First-principles data

Compound, Symmetry, System, Theory, Remark, Highest zone-center phonon frequency [cm-1]
Ca2SbI, R-3m, -, LDA, without LO-TO splitting, 218
GeSi2, "I-4m2, no. 119", -1% biaxial strain parallel to (001), r2SCAN, without LO-TO splitting, 494
NaCdAsO4, "I-4, no. 82", -, PBEsol, without LO-TO splitting, 799
AlCl3, R-3, at 4.5 GPa, HSE06+D3, without LO-TO splitting, 469